Task: estimate the DD-PBE0 on HSE06 geometries result for the H_i–H_i complex in ordered Hf0.5Zr0.5O2 (Pc) (polar orthorhombic phase, Hf and Zr in alternate (001) planes, charge -1, spin 1/2, about C1 symmetry, nucleus: Zr with 1 H at 2.10 Å and 7 O at 2.10 to 2.37 Å, with the most spin) (remark: hardly checked against measurements for such a metal; this charge is never the stable one; much of the isotropic part may be the PAW potential's error; the isotropic part is numerically unsure by about 3 MHz; the orbital term is left out, and may be large; the isotropic part lacks core polarization).
Answer: isotropic ⁹¹Zr hyperfine coupling a 32.5 MHz

Q: What does DD-PBE0 on HSE06 geometries give for the Cu_Zr defect in monoclinic ZrO2 (P21/c) (charge -2, spin 1/2, about C1 symmetry, nucleus: Zr with 7 O at 1.99 to 2.29 Å, 3.75 Å from the atom with the most spin) (remark: hardly checked against measurements for such a metal; the isotropic part is numerically unsure by about 3 MHz; the isotropic part lacks core polarization)?
A: The isotropic ⁹¹Zr hyperfine coupling a is -4.60 MHz.